DFT results

a-InGaZnO$_4$ cooled at a rate of 3 × 10¹² K/s, O atom (bonded to 1 In, 1 Ga and 1 Zn at 1.81 to 2.20 Å), defect-free, quenched sample 1 by LAK on r²SCAN geometries (remark: such values missed their lab check; a learned potential made the glass; the sign means little, as η is near 1) => oxygen-17 quadrupolar coupling C_Q 4.15 MHz
In-Zn-O in the amorphous phase (In:Zn at. ratio 1:3), O atom (bonded to 2 In and 2 Zn; 3.17 Å from the defect) at an O vacancy (charge +2; the missing O was bonded to 4 In; nearest metals In at 2.2 Å, In at 2.5 Å, In at 2.6 Å, In at 2.6 Å and Zn at 2.9 Å) by r2SCAN meta-GGA (remark: such values missed their lab check; a learned potential made the glass) => oxygen-17 quadrupolar coupling C_Q 2.39 MHz, quadrupole asymmetry parameter η 0.51
In-Zn-O in the amorphous phase (In:Zn at. ratio 1:1), O atom (bonded to 1 In and 3 Zn at 1.93 to 2.22 Å), defect-free, quenched sample 3 by LAK on r²SCAN geometries (remark: such values missed their lab check; a learned potential made the glass) => oxygen-17 quadrupolar coupling C_Q -1.41 MHz
In-Zn-O in the amorphous phase (In:Zn at. ratio 1:2), O atom (bonded to 1 In and 3 Zn at 1.93 to 2.16 Å), defect-free, quenched sample 1 by LAK on r²SCAN geometries (remark: such values missed their lab check; a learned potential made the glass) => oxygen-17 quadrupolar coupling C_Q -2.15 MHz
amorphous 4:1:1 indium-gallium-zinc oxide, O atom (bonded to 1 In, 2 Ga and 1 Zn at 1.92 to 2.27 Å), defect-free, quenched sample 4 by r2SCAN meta-GGA (remark: such values missed their lab check; a learned potential made the glass; the sign means little, as η is near 1) => oxygen-17 quadrupolar coupling C_Q 2.79 MHz, quadrupole asymmetry parameter η 0.95
amorphous 3:1:1 indium-gallium-zinc oxide, O atom (neighbours Ga at 1.89 Å (which has 4 O), Zn at 1.97 Å (3 O), Zn at 2.09 Å (5 O), In at 2.16 Å (5 O); 2.58 Å from the defect) at an O vacancy (charge +2; the missing O was bonded to 2 In and 2 Zn; nearest metals In at 2.2 Å, In at 2.3 Å, Zn at 2.4 Å, Zn at 2.8 Å and Zn at 3.0 Å) by HSE06 on r²SCAN geometries (remark: such values missed their lab check; a learned potential made the glass) => oxygen-17 quadrupolar coupling C_Q 2.63 MHz, quadrupole asymmetry parameter η 0.20
amorphous 1:1:2 indium-gallium-zinc oxide, O atom (bonded to 1 In and 3 Zn; 2.66 Å from the defect) at an O vacancy holding two H (charge 0; as two H on metals; the missing O was bonded to 2 In and 2 Zn; nearest metals Zn at 1.8 Å, In at 2.2 Å, In at 2.4 Å, Zn at 3.0 Å and Ga at 3.4 Å) by LAK on r²SCAN geometries (remark: such values missed their lab check; a learned potential made the glass) => oxygen-17 quadrupolar coupling C_Q 1.15 MHz
amorphous In-Ga-Zn oxide (In:Ga:Zn = 1:3:6), O atom (bonded to 1 Ga and 2 Zn; 2.81 Å from the defect) at an O vacancy (charge 0; the missing O was bonded to 1 Ga and 2 Zn; nearest metals Zn at 1.6 Å, Ga at 1.6 Å, Zn at 2.2 Å, Zn at 2.6 Å and Ga at 3.3 Å) by HSE06 on r²SCAN geometries (remark: such values missed their lab check; a learned potential made the glass) => oxygen-17 quadrupolar coupling C_Q 4.43 MHz
amorphous 1:1:4 indium-gallium-zinc oxide, O atom (bonded to 1 Ga and 3 Zn at 1.92 to 2.04 Å), defect-free, quenched sample 3 by LAK on r²SCAN geometries (remark: such values missed their lab check; a learned potential made the glass) => oxygen-17 quadrupolar coupling C_Q -2.63 MHz
amorphous 1:3:2 indium-gallium-zinc oxide, O atom (bonded to 2 Ga and 1 Zn; 3.01 Å from the defect) at an O vacancy holding one H (charge -1; as H on metal; the missing O was bonded to 1 In, 1 Ga and 1 Zn; nearest metals Zn at 1.8 Å, In at 2.3 Å, Ga at 2.8 Å, Zn at 3.2 Å and Ga at 3.5 Å) by LAK on r²SCAN geometries (remark: such values missed their lab check; a learned potential made the glass; metals trap two of the electrons, and in HSE06 such forms are almost never as stable as charge +1; includes a lasting rearrangement of the glass) => oxygen-17 quadrupolar coupling C_Q 5.09 MHz
In-Ga-O in the amorphous phase (In:Ga at. ratio 3:1), O atom (bonded to 2 In and 1 Ga at 1.85 to 2.21 Å), defect-free, quenched sample 1 by LAK on r²SCAN geometries (remark: such values missed their lab check; a learned potential made the glass) => oxygen-17 quadrupolar coupling C_Q 4.04 MHz
In-Ga-O in the amorphous phase (In:Ga at. ratio 1:1), O atom (bonded to 2 In and 1 Ga at 1.83 to 2.13 Å), defect-free, quenched sample 2 by r²SCAN with semicore states (remark: such values missed their lab check; a learned potential made the glass) => oxygen-17 quadrupolar coupling C_Q 5.55 MHz
amorphous 1:2:1 indium-gallium-zinc oxide, O atom (bonded to 3 Ga; 1.87 Å from the defect) at interstitial H (charge +1; as a hydroxyl; nearest metals Ga at 2.4 Å, Ga at 2.4 Å, Ga at 2.7 Å, Ga at 2.8 Å and Ga at 3.2 Å) by LAK on r²SCAN geometries (remark: such values missed their lab check; a learned potential made the glass; includes a lasting rearrangement of the glass; the sign means little, as η is near 1) => oxygen-17 quadrupolar coupling C_Q -4.53 MHz
non-crystalline Ga$_2$O$_3$, O atom (bonded to 4 Ga; 2.52 Å from the defect) at interstitial H (charge -1; as a hydroxyl; nearest metals Ga at 2.4 Å, Ga at 2.6 Å, Ga at 2.7 Å, Ga at 2.8 Å and Ga at 2.9 Å) by LAK on r²SCAN geometries (remark: such values missed their lab check; a learned potential made the glass; metals trap two of the electrons, and in HSE06 such forms are almost never as stable as charge +1; includes a lasting rearrangement of the glass) => oxygen-17 quadrupolar coupling C_Q -2.17 MHz
In-Ga-O in the amorphous phase (In:Ga at. ratio 1:2), O atom (bonded to 2 In and 2 Ga; 3.59 Å from the defect) at an O vacancy (charge +2; the missing O was bonded to 1 In and 2 Ga; nearest metals Ga at 2.1 Å, In at 2.1 Å, Ga at 2.2 Å, Ga at 2.6 Å and Ga at 3.4 Å) by LAK on r²SCAN geometries (remark: such values missed their lab check; a learned potential made the glass; includes a lasting rearrangement of the glass) => oxygen-17 quadrupolar coupling C_Q 3.34 MHz
In-Ga-O in the amorphous phase (In:Ga at. ratio 2:1), O atom (bonded to 1 In and 2 Ga; to 1 In and 3 Ga without the defect; 3.83 Å from the defect) at interstitial H (charge -1; as H on metal; nearest metals In at 1.9 Å, Ga at 2.4 Å, In at 2.6 Å, Ga at 2.9 Å and In at 3.0 Å) by HSE06 on r²SCAN geometries (remark: such values missed their lab check; a learned potential made the glass; usually not the lowest form at this charge) => oxygen-17 quadrupolar coupling C_Q -2.90 MHz